Simulation summary

optB88-vdW//r²SCAN+rVV10 run on m-HfO2(-111) with surface hydroxyls present as bridging OH (2.3 nm⁻²) and terminal OH (2.3 nm⁻²), reaction O-H* + Ru(EtCp)2 → O-Ru(EtCp)* + EtCpH (Ru(EtCp)2 = bis(ethylcyclopentadienyl)ruthenium) at a full inhibitor layer of (dimethylamino)trimethylsilane (bound by SiMe3(NMe2) + H* → SiC3H9* + C2H7N; 3.1 per nm²), 1.31 nm² cell (remark: not checked against measurements; from a constrained structure, not a true saddle) finished: ETS − E(separated reactants) = 5.41 eV, ΔETS = ETS(with inhibitor) − ETS(without inhibitor), best site on each surface = 4.67 eV
rev-vdW-DF2//r²SCAN+rVV10 run on pristine W(110), triisobutylaluminium adsorbed on a full inhibitor layer of butanethiol (bound by BuSH → C4H9S* + ½ H2; 6.1 per nm²), 1.48 nm² cell (remark: not checked against measurements) finished: molecular E_ads, negative for exothermic adsorption = -0.49 eV
rev-vdW-DF2//r²SCAN+rVV10 run on bare Ru(10-10), reaction Ru(EtCp)2 → Ru(EtCp)* + EtCp* (Ru(EtCp)2 = bis(ethylcyclopentadienyl)ruthenium) at a full inhibitor layer of aniline (bound by aniline → C6H6N* + ½ H2; 3.3 per nm²), 0.92 nm² cell (remark: not checked against measurements; from a constrained structure, not a true saddle; its electronic state is in doubt; r2SCAN+rVV10's magnetism here may be an artefact; the inhibitors move aside, over an unknown barrier) finished: ETS − E(separated reactants) = 4.83 eV, ΔETS = ETS(with inhibitor) − ETS(without inhibitor), best site on each surface = 7.57 eV
r²SCAN+rVV10 run on amorphous SiO2 with 4.1×10¹⁴ OH/cm², reaction [C4H12NSi]* + Mo(MeCp)(CO)2(NO) → [C4H12NSi]Mo(MeCp)(CO)(NO)* + CO (Mo(MeCp)(CO)2(NO) = dicarbonyl(methylcyclopentadienyl)(nitrosyl)molybdenum) at a full inhibitor layer of bis(dimethylamino)dimethylsilane (bound by SiMe2(NMe2)2 + H* → SiC4H12N* + C2H7N; 2.1 per nm²), less one molecule per cell,, 1.45 nm² cell (remark: not checked against measurements; an unconfirmed saddle; one patch of a glass that a learned potential made; the reference layer relaxed to a lower form; the slab has a lower form) finished: ETS − E(separated reactants) = 1.45 eV, ΔE‡ (from the adsorbed state) = 2.22 eV
rev-vdW-DF2//r²SCAN+rVV10 run on clean (100) surface of TiN, reaction [C5H4N]* + Mo(CO)6 → [C5H4N]Mo(CO)5* + CO at a full inhibitor layer of pyridine (bound by pyridine → C5H4N* + ½ H2; 4.5 per nm²), less one molecule per cell,, 1.78 nm² cell (remark: not checked against measurements; from a constrained structure, not a true saddle) finished: ETS − E(separated reactants) = 3.86 eV
transition-state theory on r²SCAN+rVV10 run on pristine Cu(111), bis(hexafluoroacetylacetonato)copper adsorbed on a full inhibitor layer of aniline (bound by aniline → C6H6N* + ½ H2; 5.4 per nm²), 1.48 nm² cell, gas at 10 Pa (remark: not checked against measurements; crowded by its periodic images; with estimated vibrations) finished: log10 of the equilibrium site occupancy (fraction of sites) by the intact molecule at 250 °C, neglecting reactions = -5.9
transition-state theory on HSE06-D3(BJ)//r²SCAN+rVV10 (no better than guessing on published processes) run on Cl-terminated Si(100)-(2×1) (one Cl per dimer atom) vs. a-SiO2 (4.1 OH/nm²), initial uptake of (1-ethyl-1,4-cyclohexadiene)(ethylbenzene)ruthenium with no inhibitor, precursor at 10 Pa (remark: r2SCAN+rVV10 missed its lab check on sticking probabilities; first steps on ideal surfaces, not a film's selectivity; one patch of a glass that a learned potential made; the limits are for a further step that takes 1 s or no time; the reference surface relaxed to a lower form; the slab has a lower form; this approach missed its lab check on selectivity; uptake on Cl-terminated Si may be too low; uptake on SiO2 is rough) finished: lower limit of the log10 uptake rate ratio (Cl-terminated Si/SiO2) at 150 °C = -16.9, high end of the range of log10(rate of uptake on Si with Cl termination / rate on SiO2) at 350 °C = -3.9
r²SCAN+rVV10 run on amorphous Al2O3 with 7.2×10¹⁴ OH/cm², reaction O-H* + ZnEt2 → O-ZnEt* + C2H6 (ZnEt2 = diethylzinc) at a full inhibitor layer of aniline (bound by aniline + OH* → C6H6N* + H2O; 4.5 per nm²), 1.11 nm² cell (remark: one patch of a glass that a learned potential made; the slab has a lower form) finished: reacting H-C distance at the transition state = 1.41 Å, shorter reacting Zn-O distance at the transition state = 3.04 Å, reacting Zn-O distance at the transition state (longer of two) = 3.15 Å, reacting O-H distance at the transition state = 1.30 Å, reacting Zn-C distance at the transition state = 2.03 Å
transition-state theory on optB88-vdW//r²SCAN+rVV10 run on β-Si3N4(0001) with surface group densities of 6.0 nm⁻² (OH) and 6.0 nm⁻² (NH), reaction O-H* + Ru(C6H6)(chd) → O-Ru(chd)(C6H6·H)* (Ru(C6H6)(chd) = (benzene)(1,3-cyclohexadiene)ruthenium), 1.50 nm² cell, gas at 10 Pa (remark: r2SCAN+rVV10 missed its lab check on sticking probabilities; a lower path may exist; the slab has a lower form; with estimated vibrations) finished: lg(k/s⁻¹) for the reaction starting from the adsorbed state, 250 °C = -1.1
transition-state theory on HSE06-D3(BJ)//r²SCAN+rVV10 run on a-WO3 surface (4.1 OH nm⁻²) representing the native oxide of tungsten, H2 adsorbed on a full inhibitor layer of trimethoxy(propyl)silane (bound by Si(nPr)(OMe)3 + H* → SiC5H13O2* + CH4O; 2.0 per nm²), 1.46 nm² cell (remark: r2SCAN+rVV10 missed its lab check on layers' densities and losses; one patch of a glass that a learned potential made) finished: log10 of the rate constant for non-dissociative desorption in s⁻¹ at 150 °C = 12.8, log10 of the rate constant for non-dissociative desorption in s⁻¹ at 250 °C = 12.8, log10 of the rate constant for non-dissociative desorption in s⁻¹ at 350 °C = 12.8, log10 of the rate constant for non-dissociative desorption in s⁻¹ at 450 °C = 12.7
transition-state theory on rev-vdW-DF2//r²SCAN+rVV10 run on pristine Mo(110), reaction Si(OH)(OtBu)3 → Si(OH)(OtBu)2* + OtBu* (Si(OH)(OtBu)3 = tris(tert-butoxy)(hydroxy)silane) at a full inhibitor layer of aniline (bound by aniline → C6H6N* + ½ H2; 2.6 per nm²), less one molecule per cell,, 1.54 nm² cell, gas at 10 Pa (remark: not checked against measurements; the product can fall back, so it assumes a further step that takes 1 s; with estimated vibrations) finished: log₁₀ of the net reaction rate per surface site (s⁻¹) at 150 °C, side reactions ignored = -20.0, log₁₀ of the net reaction rate per surface site (s⁻¹) at 250 °C, side reactions ignored = -18.7, log₁₀ of the net reaction rate per surface site (s⁻¹) at 350 °C, side reactions ignored = -18.4